formula; space group; system; theory; remark; result
Ta4N3; I4/mmm, tetragonal; Ir(N), vacancy-ordered rock-salt structure, the lowest of the inequivalent sites; DFT (r2SCAN); -; "Ir Bader charge -1.87 e; atomic magnetic moment of iridium 0 Bohr magnetons; Ω_rel 17.0 Å3; minimum Ir-Ta distance 2.40 Å; minimum Ir-N distance 3.12 Å"
bare (111)-oriented iridium surface; -; "surface Ir atom (bonded to 9 Ir, and to Cl and W of the adsorbate; 0.1 Å above the adsorbate-free surface's top heavy atom; one of 2 alike) beside intact adsorbed WCl5, coverage 0.98 per nm²"; r2SCAN on r2SCAN+rVV10 geometries; -; "ground-state q_Bader(Ir) -0.01 e; final-state Bader charge of Ir, including the core-hole charge -0.16 e"
added Ir atom in a-Na2Si2O5; -; charge +3, mean over cells' lowest sites; DFT (r2SCAN); a learned potential made the glass; "q_Bader(Ir) 1.40 e; net magnetic moment (spin) 2 Bohr magnetons"
extra Ir atom in porous organosilicate glass (SiCOH) with two methyl groups to three Si; -; charge +1, mean over cells; DFT (r2SCAN); "the glass is a bond-switching model; a saddle is unconfirmed"; "Bader charge of Ir at the transition state of migration 0.34 e; total magnetisation at the diffusion saddle point 0.0 Bohr magnetons; Ir nearest-neighbor distance at the top of the migration barrier 1.56 Å; E_strain(TS) of the amorphous host, migration 7.66 eV"